Calculations on a neutral missing Sr atom in Ca1 Ga4 Sr1 (space group F-43m) (pure-element reservoirs, 48-atom supercell) with PBEsol+D3(BJ) (remark: doubtful: it includes the strain energy of another functional's geometry) yield a defect formation energy of 2.36 eV.
Calculations on a neutral missing Ga atom in Al2 Ga1 P3 (space group P6_3mc) (pure-element reservoirs, 36-atom supercell) with DFT-r2SCAN yield a defect formation energy of 4.97 eV.
With DFT-r2SCAN, we obtain for a neutral missing Zr atom (site 2 of 2) in Pt4 Sb4 Zr3 (space group I-42m) (pure-element reservoirs, 33-atom supercell) a defect formation energy of 4.57 eV.
Calculations on a neutral missing Ta atom (next to 2 Mo and 6 Ta) in Mo1 Ta7 (space group Im-3m) (32-site supercell, μ_Ta at the Ta-rich limit) with PET-OMat-S (machine-learned potential) yield a defect formation energy of 2.90 eV.
With DFT-HSE06, we obtain for a neutral missing O atom in Ba2 Mg2 O1 Sb2 (space group P6_3/mmc) (pure-element reservoirs, 42-atom supercell) (remark: doubtful: it includes the strain energy of another functional's geometry) a defect formation energy of 5.44 eV.
Calculations on a neutral Ni-on-Se antisite (site 3 of 3) in a sheet of Ni2Se3S (36-atom cell, from the pure elements) with rMS-RPBEl (remark: doubtful: it includes the strain energy of another functional's geometry) yield a defect formation energy of 1.62 eV.
With r2SCAN+D3(BJ), we obtain for a neutral missing Ta atom (next to 4 Al, 4 Ru and 4 Ta) in Al1 Ru2 Ta3 (space group P4/mmm) (pure-element reservoirs, 24-atom supercell) a defect formation energy of 2.42 eV.
Calculations on a neutral Te vacancy (next to 1 Hf and 2 Ti) in a sheet of Hf2TiSe2Te4 (27-atom cell, from the pure elements) with DFT (LDA) (remark: doubtful: it includes the strain energy of another functional's geometry) yield a defect formation energy of 1.86 eV.
Calculations on a neutral H interstitial in CaRh3Ga2 (space group P6/mmm) (36-atom cell, from the pure elements) with DFT-r2SCAN yield a defect formation energy of -0.54 eV.
With DFT-r2SCAN, we obtain for a neutral missing Mo atom (5-fold site) in Mo2 N4 Ta3 W1 (space group P4mm) (pure-element reservoirs, 40-atom supercell) (remark: doubtful) a defect formation energy of 0.85 eV.
Calculations on a neutral missing Ti atom in Hf1 N4 Ti2 (space group Cmcm) (pure-element reservoirs, 42-atom supercell) with DFT-HSE06 (remark: doubtful: it includes the strain energy of another functional's geometry) yield a defect formation energy of 10.62 eV.
With DFT-r2SCAN, we obtain for a neutral missing Ge atom (site 3 of 5) in Ge5 N8 Si1 (space group Pm) (pure-element reservoirs, 28-atom supercell) a defect formation energy of 9.18 eV.
With DFT-r2SCAN, we obtain for a neutral native Ta interstitial in N8 Ta1 Y3 Zr3 (space group R-3m) (pure-element reservoirs, 60-atom supercell) (remark: doubtful) a defect formation energy of 0.25 eV.
Calculations on a neutral Co-on-Pt antisite (next to 4 Co and 8 Pt) in MnCoPt6 (space group P4/mmm) (32-atom cell, from the pure elements) with DFT-PBEsol (remark: not the ground state) yield a defect formation energy of 0.09 eV.
Calculations on a neutral interstitial N atom in As1 Mg1 Ru1 (space group Pnma) (pure-element reservoirs, 24-atom supercell) with DFT-HSE06 (remark: doubtful: it includes the strain energy of another functional's geometry) yield a defect formation energy of 1.36 eV.
With DFT-HSE06, we obtain for a neutral missing Ga atom (next to 2 As and 2 Sb) in Al1 As2 Ga4 Sb3 (space group Cm) (pure-element reservoirs, 30-atom supercell) (remark: doubtful: it includes the strain energy of another functional's geometry) a defect formation energy of 3.30 eV.
With DFT (LDA), we obtain for a neutral missing Sb atom in P1 Ru1 Sb1 (space group Pmn2_1) (pure-element reservoirs, 24-atom supercell) (remark: doubtful: it includes the strain energy of another functional's geometry) a defect formation energy of 2.52 eV.
With DFT (LDA), we obtain for a neutral missing As atom (site 6 of 6) in Al2 As6 Ga3 In1 (space group P1) (pure-element reservoirs, 24-atom supercell) (remark: doubtful: it includes the strain energy of another functional's geometry) a defect formation energy of 3.52 eV.
Calculations on a neutral missing Ti atom in Al1 Cu1 Ti1 (space group I4mm) (pure-element reservoirs, 27-atom supercell) with DFT-PBEsol yield a defect formation energy of 2.47 eV.
Calculations on a neutral Pt-on-Sc antisite in Mg2 Pt3 Sc2 (space group R-3m) (pure-element reservoirs, 49-atom supercell) with DFT-PBEsol yield a defect formation energy of 1.78 eV.
Calculations on a neutral Ta-on-Ti antisite in Ti2TaSi6 (space group C222) (36-atom cell, from the pure elements) with MS2 (remark: doubtful: it includes the strain energy of another functional's geometry) yield a defect formation energy of 0.08 eV.
With PET-OMat-S (machine-learned potential), we obtain for a neutral Au-on-Bi antisite in Au1 Bi2 Mg6 (space group P-62m) (pure-element reservoirs, 27-atom supercell) a defect formation energy of -0.56 eV.
Calculations on a neutral native P interstitial in F2 K3 Na1 O6 P2 (space group P-3m1) (pure-element reservoirs, 42-atom supercell) with DFT-r2SCAN yield a defect formation energy of 4.59 eV.
With PBEsol+D3, we obtain for a neutral Li interstitial in LaOH (space group F-43m) (24-atom cell, from the pure elements) (remark: doubtful: it includes the strain energy of another functional's geometry) a defect formation energy of 1.04 eV.